(100)-oriented VN with a clean surface, 0.67 nm² surface cell | rev-vdW-DF2//r²SCAN+rVV10 (remark: its electronic state is in doubt) | work function Φ 4.04 eV
ferroelectric orthorhombic (Pca2_1) Hf0.5Zr0.5O2 with 1.56% uncompensated oxygen vacancies (per O site), (111) layer, -2% biaxial strain, one quasi-random Hf16Zr16O63 structure, lowest polarization-inversion path found with no constraint on the path, 32 formula units | HSE06 on r²SCAN+rVV10 geometries (remark: not checked against measurements; a path that begins at a vacancy wasn't tried) | barrier height for polarization switching 30.8 meV per formula unit
m-Hf0.5Zr0.5O2 (P21/c), epitaxial constraint: polar phase (101), biaxial strain -2%, orientation of lowest energy for this phase, 1 SQS, Hf16Zr16O64 | LDA (remark: not checked against measurements; the monoclinic phase is strongly distorted) | energy relative to the polar orthorhombic Pca2_1 film 41.5 meV per formula unit
SiH3SiH2 adsorbed on Rh(211) precovered with 1.7 hfac per nm², 1.78 nm² cell, hfac: hexafluoroacetylacetonate | rev-vdW-DF2 (remark: the layer rearranges into a higher form than its reference, and a lower one may exist; an adsorbate has partly split; an adsorbed state may be short-lived; the layer has a lower arrangement that the search missed; the search may have missed a lower arrangement of the layer) | net Bader charge of the adsorbate 1.02 e | work function shift upon adsorption -0.12 eV | top harmonic vibrational frequency of the adsorbed species 2158 cm-1
3C-SiC, aluminum-nitrogen pair (Al_{Si}–N_{C}), lowest-energy structure taken separately for each charge | DD-r²SCAN (remark: not checked against measurements) | Ω_rel at q = 0 0.5 Å³ | biaxial strain coefficient of the formation energy, (001) plane, tensile strain positive, charge state q = 0 -9 meV/% | lowest slope of formation energy vs. tensile strain among defect orientations, uniaxial stress along [110], charge 0 -6 meV/% | highest slope of formation energy vs. tensile strain among defect orientations, uniaxial stress along [110], charge 0 -3 meV/%
cubic Y2O3, silicon at the yttrium position, charge +2, C1 but nearly C2 symmetry, local vibrational mode: the 2nd highest of 4 | HSE06 at r²SCAN's lattice (remark: its lab check passed, but had no case like this) | harmonic frequency 788 cm-1
cubic diamond (C), germanium–vacancy pair (Ge_{C}–V_{C}), charge -1, spin 1/2, about C2h symmetry, nucleus: C with 3 C at 1.50 to 1.53 Å and 1 Ge at 2.02 Å, with the most spin, mean of 4 alike | HSE06 | ¹³C hyperfine A-tensor eigenvalue closest to zero 60.1 MHz | A(¹³C) principal value (second largest in magnitude) 60.7 MHz | largest-magnitude principal component of the carbon-13 HFC tensor 127 MHz | core-polarization contribution to the ¹³C isotropic hyperfine coupling constant -24.9 MHz
cubic TiC (space group Fm-3m), phosphorus interstitial, lowest-energy P defect, P replaces C by kick-out, CN = 1 C + 6 Ti, off-lattice displacement of host C | r2SCAN | closest P-C contact 1.88 Å | closest P-Ti contact 2.33 Å | P–vacancy distance (vacancy on the nearest ideal C site) 0.10 Å
additional yttrium atom in the amorphous HfO2 matrix, charge q = +3, average of all cells | r²SCAN+rVV10 on r²SCAN geometries (remark: not checked against measurements; a learned potential made the glass; a lower path may be missing; the glass settles at the lowest site, which raises the barrier) | ΔE‡ for 10 Å migration from the lowest-energy site 5.15 eV
amorphous In-Ga-Zn oxide (In:Ga:Zn = 2:1:2), O atom (bonded to 2 In and 1 Zn; 2.76 Å from the defect) at an O vacancy with one H 2.1 Å away (charge -1; as H on metal; the missing O was bonded to 3 In and 1 Zn; the metals nearest to the vacant site are Zn at 1.7 Å, In at 1.7 Å, In at 2.1 Å, In at 2.6 Å and Zn at 3.6 Å) | r2SCAN (remark: not checked against measurements; a learned potential made the glass; it may ionize in a larger cell; metals trap two of the electrons, and in HSE06 such forms are almost never as stable as charge +1; without the cell's charged background, about 0.2 eV higher per unit of positive charge; with the core hole its sign may differ) | O 1s binding energy shift in the initial-state approximation, relative to the O mean in the pristine film -0.46 eV | initial-state O 1s core-level binding energy shift relative to the same atom in the defect-free structure -0.30 eV
a single B adatom on Ni(100) | r²SCAN+rVV10 (remark: this method missed its lab check on barriers) | lowest-barrier direction's hop activation energy 1.037 eV
amorphous In-Ga-O with In:Ga = 1:1, In atom (bonded to 5 O; to 6 O without the defect; 2.69 Å from the defect) at an O vacancy holding one H (charge +1; as H on metal; the missing O was bonded to 3 In and 1 Ga; nearest metals Ga at 1.9 Å, In at 2.3 Å, In at 2.6 Å, In at 2.7 Å and Ga at 3.6 Å) | HSE06 on r²SCAN geometries (remark: such values missed their lab check, which had only other elements; a learned potential made the glass) | QCC C_Q for In-115 -466 MHz
elementary step cyclo[CH2CH2CH2CH2CHCH]* → cyclo[CH2CH2CH2CHCHCH]* + H* on tetragonal MoSi2(110) with mixed Mo/Si termination | harmonic transition-state theory on optB88-vdW//rev-vdW-DF2 (remark: the same calculation in rev-vdW-DF2 missed its lab check on barriers) | log10 of the rate constant of the forward reaction in s⁻¹ at 200 °C 5.5 | log10 of the rate constant of the forward reaction in s⁻¹ at 300 °C 6.8 | log10 of the rate constant of the forward reaction in s⁻¹ at 400 °C 7.8 | log10 of the site-normalized backward rate constant in s⁻¹ at unit coverages, 300 °C 8.3 | reactive sticking coefficient at 300 °C (log10) -0.4
transport of a substitutional Si atom with an accompanying vacancy on the Al sublattice along the Σ3 (111)[1-10] symmetric tilt grain boundary of CsCl-prototype RhAl | RPBE (remark: not checked against measurements) | diffusion barrier along [1-10] 1.81 eV | diffusion barrier along [11-2] 1.81 eV | minimum migration barrier over directions, relative to the bulk value -0.26 eV | migration barrier in the easiest direction minus the bulk's, plus the segregation energy -1.39 eV
Al(CH3)F2 adsorbed on Al-terminated Ni2Al3(10-11) | rev-vdW-DF2 | shortest Al-Al bond length at the adsorbate/surface interface 2.54 Å | nearest surface Al distance from adsorbate F 1.87 Å | Al–C bond length in the adsorbate 1.95 Å | C–H bond length in the adsorbate 1.10 Å | Al–F bond length in the adsorbate 1.88 Å
amorphous In-Ga-Zn oxide (In:Ga:Zn = 5:1:6), In atom (bonded to 5 O; 4.00 Å from the defect) at an O vacancy with one H 2.5 Å away (charge -1; as H on metal; the missing O was bonded to 3 In; the metals nearest to the vacant site are In at 1.9 Å, In at 2.2 Å, In at 2.4 Å, In at 2.5 Å and Ga at 3.6 Å) | LAK on r²SCAN geometries (remark: such values missed their lab check, which had only other elements; a learned potential made the glass; it may ionize in a larger cell; metals trap two of the electrons, and in HSE06 such forms are almost never as stable as charge +1; includes a lasting rearrangement of the glass) | QCC C_Q for In-115 -173 MHz
NiCl adsorbed on Ni-terminated δ-Ni2Si(100) (axes b < a < c) precovered with 5.7 Cl per nm², 1.05 nm² cell | rev-vdW-DF2 (remark: an adsorbed state may be short-lived) | nearest surface Si distance from adsorbate Ni 2.30 Å | shortest Ni-Ni bond length at the adsorbate/surface interface 2.49 Å | nearest surface Ni distance from adsorbate Cl 2.33 Å | Ni–Cl bond length in the adsorbate 2.21 Å
α-cristobalite SiO2(101) with a single-silanol density of 4.9 nm⁻², band of the antisymmetric C-H stretch of CH3 bonded to O (6 modes per cell) at the reacting site before the step O-Hf(OMe)3* + H2S → O-Hf(OMe)2(SH)* + MeOH (earlier: Hf(OMe)4 monomer binds at O-H and loses OMe as MeOH), cell area 1.6 nm² | PBEsol (remark: not checked against measurements; rough, from few k-points) | sum of the two in-plane components of the infrared intensity per cell 97 km/mol
TiSi2 (space group Cmcm), Au migration by the vacancy mechanism, on Si's site, paired with a vacancy of Si, axes a < c < b | r2SCAN (remark: this method missed its lab check) | activation energy of diffusion at a fixed vacancy concentration 1.26 eV
amorphous AlOF, ligand transfer F* + Ga(CH3)3 → CH3* + GaF(CH3)2, which hands CH3 to a top Al atom (originally bonded to 4 F and 2 O), 1.39 nm² cell | r²SCAN+rVV10 (remark: one site of one small amorphous model; the ligand ends on another atom; the starting site has a lower form) | C-Al distance in the product between the atoms that were meant to bond 2.86 Å
bare Ir(111), ordered monolayer of the carboxylic acid C13H26O2 (R-COOH → RCOO* + ½ H2, R = dodecyl), 4.49 molecules per nm², 2 per cell | optB88-vdW on rev-vdW-DF2 geometries (remark: this kind of calculation missed its lab check; such changes were mostly too negative; noisy by about 0.05 eV) | ΔWF upon coating -1.96 eV
one additional Ar atom incorporated in an amorphous WSi2 matrix, mean across supercells | r2SCAN (remark: not checked against measurements; a site's energy may be too low, if the glass itself settled; a cell of the glass isn't fully settled; a most stable site has a host atom moved to another place, and a lower one may have been missed; a learned potential made the glass) | zero-point correction to the solution energy at the most stable site (from Ar gas) 0.04 eV
free-standing (100) slab of polar orthorhombic (Pca21) Hf0.5Zr0.5O2 with 6 cation layers, polar axis c, Hf and Zr in alternate planes, 1×2 cell, bare, doped with 1 Si for Hf per 51 Å² cell, dopants in the middle layers | r²SCAN+rVV10 (remark: not checked against measurements; includes the doped film's leaving its phase) | average change in bond vectors upon doping, cation layer 1 counted from the side whose vacuum level is higher before doping 0.33 Å | average change in bond vectors upon doping, cation layer 2 counted from the side whose vacuum level is higher before doping 0.39 Å | average change in bond vectors upon doping, cation layer 3 counted from the side whose vacuum level is higher before doping 0.43 Å | average change in bond vectors upon doping, cation layer 4 counted from the side whose vacuum level is higher before doping 0.46 Å | average change in bond vectors upon doping, cation layer 5 counted from the side whose vacuum level is higher before doping 0.53 Å | average change in bond vectors upon doping, cation layer 6 counted from the side whose vacuum level is higher before doping 0.31 Å
molybdenite (MoS2) (space group P63/mmc), oxygen-selenium pair (O_{S}–Se_{S}), 2H phase, at the experimental lattice parameters, q = 0 | r2SCAN | Bader charge on a single Mo atom at 1.7 Å from the defect centre 1.35 e | average net Bader charge of 2 sulfur atoms at a distance of 2.7 Å from the defect centre -0.64 e | Bader charge on a single Mo atom at 2.7 Å from the defect centre 1.39 e | Bader charge on a single Mo atom at 2.8 Å from the defect centre 1.21 e | Bader charge on a single S atom at 3.3 Å from the defect centre -0.64 e | Bader charge on a single S atom at 3.4 Å from the defect centre -0.61 e